First-principles data

rhombohedral PbSb2S4 (space group R-3m, No. 166) | HSE06 | calculated band gap 0.96 eV; vs measured: PbSb2S4 (zinkenite, orthorhombic): band gap = 1.13 eV (300 K, photoconductivity spectra)
triclinic AlB2P3O12 (space group P1, No. 1) | r²SCAN | net moment 0.00 μB/atom
CuGa2Ge2P5 (space group C2) | r²SCAN | mean electron mass 0.35 m_e
orthorhombic Li2RhH3 (space group Immm, No. 71) | r2SCAN with the coupling to phonons | Sommerfeld coefficient γ in r2SCAN 2.53 mJ/(mol K²)
orthorhombic KSr3H3I4 (space group Pmm2, No. 25) | r²SCAN | electronic permittivity by r2SCAN 3.76
cubic Rb2BiPaO6 (space group Fm-3m, No. 225) | r2SCAN+rVV10 | energy of formation -2.39 eV/atom
Mn5Se4S (space group R-3m) | r2SCAN+rVV10 | energy of formation -0.94 eV/atom
Ba2PtThO6 (space group Fm-3m) | HSE06 | energy of formation -2.54 eV/atom